Calculated properties

crystal, symmetry, system, theory, energy of formation for net charge +1 with the electron chemical potential at the VBM [eV], energy of formation for net charge -1 with the electron chemical potential at the VBM [eV]
BaLaAuSeS2, Cmcm, "Sr on Au's site, in the growth that favours it most", r2SCAN+rVV10 with HSE06 band edges, 2.29, 6.22